r²SCAN run on LaThTaO₆ in Cmc2₁ finished: mass per unit volume = 8.41 g cm⁻³, E_hull (compound itself excluded from the hull) = 18 meV per atom, cohesive energy = 7.60 eV per atom
r²SCAN run on Gd₄Pt₃Bi₄ in P-43m finished: mass per unit volume = 11.43 g cm⁻³, E_hull (compound itself excluded from the hull) = 47 meV per atom, cohesive energy = 4.91 eV per atom, density of states at the Fermi energy = 0.08 per eV per atom
r2SCAN+rVV10 run on GaSbO₄ in P2/c, no spin finished: mass per unit volume = 6.74 g cm⁻³, cohesive energy = 4.73 eV per atom; vs lab value: GaSbO4 (rutile, P42/mnm): density 6.54 g/cm³
r²SCAN run on Sr₆CdPb₂ in P-62m finished: mass per unit volume = 4.86 g cm⁻³, E_hull (compound itself excluded from the hull) = 76 meV per atom, cohesive energy = 2.42 eV per atom
r2SCAN+rVV10 run on BiBO₃ in P6₃22 finished: mass per unit volume = 6.85 g cm⁻³, E_hull (compound itself excluded from the hull) = 47 meV per atom, cohesive energy = 5.48 eV per atom
r2SCAN+U run on Mg₃Ni₂F₁₂ in R3 finished: mass per unit volume = 3.72 g cm⁻³, E_hull (compound itself excluded from the hull) = 31 meV per atom
r2SCAN+rVV10 run on kröhnkite-type Na₂Cd(SO₄)₂·2H₂O finished: mass per unit volume = 3.23 g cm⁻³, E_hull (compound itself excluded from the hull) = -5 meV per atom, cohesive energy = 4.10 eV per atom
r²SCAN run on LaPtSb in F-43m finished: mass per unit volume = 9.47 g cm⁻³, E_hull (compound itself excluded from the hull) = 43 meV per atom, cohesive energy = 5.35 eV per atom
r²SCAN run on Cr₃Mn₂Rh in P4/mmm finished: mass per unit volume = 7.46 g cm⁻³, E_hull (compound itself excluded from the hull) = 38 meV per atom, cohesive energy = 3.91 eV per atom, density of states at the Fermi energy = 0.20 per eV per atom
r2SCAN+U run on K2Ni3F9 in P-3m1 finished: mass per unit volume = 3.90 g cm⁻³, density of states at the Fermi energy = 0.136 per eV per atom
r²SCAN run on Zr₂TiTe₃ in P6₃/mmc finished: mass per unit volume = 7.10 g cm⁻³, cohesive energy = 4.76 eV per atom, density of states at the Fermi energy = 0.20 per eV per atom
r²SCAN run on HfPtGe in Pnma finished: mass per unit volume = 14.71 g cm⁻³, E_hull (compound itself excluded from the hull) = 108 meV per atom, cohesive energy = 6.27 eV per atom, density of states at the Fermi energy = 0.05 per eV per atom
r2SCAN+rVV10 run on Rb₄Bi₅Se₁₀ in P-1 finished: mass per unit volume = 5.82 g cm⁻³, cohesive energy = 3.06 eV per atom, density of states at the Fermi energy = 0.735 per eV per atom
r2SCAN+rVV10 run on NaLaS₂ in P6₃/mmc finished: mass per unit volume = 3.64 g cm⁻³, E_hull (compound itself excluded from the hull) = 35 meV per atom, cohesive energy = 4.98 eV per atom
r2SCAN+U run on AcFeMoO₆ in P4/nmm finished: mass per unit volume = 6.48 g cm⁻³, E_hull (compound itself excluded from the hull) = 52 meV per atom
r²SCAN run on Ba₃TiTc₂O₉ in P4/mmm finished: mass per unit volume = 6.82 g cm⁻³, E_hull (compound itself excluded from the hull) = -1 meV per atom, cohesive energy = 6.01 eV per atom
r²SCAN run on Hf4Fe2In3Sn2 in P2/m finished: mass per unit volume = 10.55 g cm⁻³, E_hull (compound itself excluded from the hull) = 54 meV per atom, cohesive energy = 4.65 eV per atom, density of states at the Fermi energy = 0.33 per eV per atom
r²SCAN run on NiSeS in P2/m finished: mass per unit volume = 5.44 g cm⁻³, cohesive energy = 3.71 eV per atom, density of states at the Fermi energy = 0.14 per eV per atom
PBE run on Li₅AlSi₂ in Pmmn finished: mass per unit volume = 1.50 g cm⁻³, cohesive energy = 2.83 eV per atom, density of states at the Fermi energy = 0.10 per eV per atom
PBEsol run on KY₂CuS₄ in Cmcm finished: mass per unit volume = 3.87 g cm⁻³
r2SCAN+U run on SrBiCrTcO₆ in R3 finished: mass per unit volume = 7.39 g cm⁻³, E_hull (compound itself excluded from the hull) = 28 meV per atom
PBE run on β-HgCrO₄ finished: mass per unit volume = 5.53 g cm⁻³, E_hull (compound itself excluded from the hull) = 5 meV per atom, cohesive energy = 4.07 eV per atom; vs lab value: HgCrO4 (monoclinic): density 6.06 g/cm³ (298 K)
r²SCAN run on Li₂ZrBr₄Cl₂ in C2/c finished: mass per unit volume = 3.37 g cm⁻³, E_hull (compound itself excluded from the hull) = 7 meV per atom, cohesive energy = 3.68 eV per atom
r²SCAN run on Na₆Ge₂O₇ in P-42₁m finished: mass per unit volume = 3.21 g cm⁻³, E_hull (compound itself excluded from the hull) = 29 meV per atom, cohesive energy = 4.15 eV per atom
r2SCAN+rVV10 run on double perovskite Cs₂AgGaBr₆ in Fm-3m finished: mass per unit volume = 4.96 g cm⁻³, E_hull (compound itself excluded from the hull) = 40 meV per atom, cohesive energy = 2.98 eV per atom
r²SCAN run on UAs₂ in Pnma finished: mass per unit volume = 9.69 g cm⁻³, E_hull (compound itself excluded from the hull) = 40 meV per atom, cohesive energy = 4.58 eV per atom, density of states at the Fermi energy = 0.36 per eV per atom
PBE run on K₄MgAs₂ in P-4m2 finished: mass per unit volume = 2.52 g cm⁻³, E_hull (compound itself excluded from the hull) = 290 meV per atom, cohesive energy = 1.76 eV per atom, density of states at the Fermi energy = 0.04 per eV per atom
r2SCAN+rVV10 run on K₅HCl₄ in I4/m finished: mass per unit volume = 1.93 g cm⁻³, E_hull (compound itself excluded from the hull) = 11 meV per atom, cohesive energy = 3.10 eV per atom
r²SCAN run on LiZnAl₄As₅ in I-4 finished: mass per unit volume = 3.93 g cm⁻³, E_hull (compound itself excluded from the hull) = 31 meV per atom, cohesive energy = 3.48 eV per atom
r²SCAN run on Ca2Pd9Zn8 in R-3m finished: mass per unit volume = 8.21 g cm⁻³, E_hull (compound itself excluded from the hull) = 73 meV per atom, cohesive energy = 3.33 eV per atom, density of states at the Fermi energy = 0.26 per eV per atom
r²SCAN run on Zr2CoSi2 in C2/m finished: mass per unit volume = 6.18 g cm⁻³, E_hull (compound itself excluded from the hull) = -8 meV per atom, cohesive energy = 5.98 eV per atom, density of states at the Fermi energy = 0.37 per eV per atom
r²SCAN run on NaZnGa in Imma finished: mass per unit volume = 4.67 g cm⁻³, cohesive energy = 1.89 eV per atom, density of states at the Fermi energy = 0.30 per eV per atom